[r²SCAN] MoAl₅ in P1̄, #2, neutral Al vacancy (V_Al) (next to 10 Al and 2 Mo), supercell size: 36 atoms, chemical potential limit: Mo-rich: formation energy = 0.9 eV
[LDA] ScN, thin film exposing the (001) face, thickness ~11 Å, Al replacing the outermost Sc atoms: electron affinity = 5.4 eV
[WC] LiAg2Br3 in Cmmm, (100) surface, 8.4 Å film: electron affinity = 4.0 eV
[PBEsol] CSi₃ in P3m1, #156: density of states within about 0.4 eV of the Fermi level = 0.213 states/eV per atom
[PBE+D3(BJ)] ordered ZrS₁.₅Se₀.₅ in P3m1, #156, neutral S vacancy (V_S) (site 1 of 3), calculated in a cell of 24 atoms: density of states within about 0.4 eV of the Fermi level = 0.300 states/eV per atom
[PBE] ordered Ta₀.₇₅Nb₀.₂₅N in Pm, #6: density of states within about 0.4 eV of the Fermi level = 0.315 states/eV per atom, shear modulus (Hill average) = 69.07 GPa, Young's modulus (Hill average) = 187.5 GPa, Poisson's ratio (Hill average) = 0.357
[PBE] ordered Hf₀.₅Zr₀.₅Si(010) surface in Pmc2₁, #26, 10.6 Å thick layer: mean distance to the nearest neighbour = 2.574 Å, distance between the film's outermost nuclei = 9.513 Å, shortest distance between two atoms = 2.424 Å
[PBE] TaGe₂, thin film exposing the (0001) face, thickness ~11 Å, Al replacing the outermost Ge atoms: computed band gap = 0.0 eV
[PBEsol] Sc₂AgGeN₄ in P6̄m2, #187, In substitutional on Sc (In_Sc), sublattice concentration 1/8: lattice constant a = 3.595 Å, lattice constant c = 9.200 Å, mean distance from the doped site to its 5 nearest neighbours = 2.226 Å, change in volume per atom = 0.867 %
[PBE] InSb, thin film exposing the (110) face, thickness ~11 Å, As replacing the outermost Sb atoms: electron affinity = 4.0 eV
[revPBE] Co₂ZrSi₂ in I4/mmm, #139: density of states within about 0.2 eV of the Fermi level = 0.550 states/eV per atom
[HSE06@PBE] GaN, thin film exposing the (110) face, thickness ~8 Å, Al replacing the outermost Ga atoms: computed smallest direct gap = 3.035 eV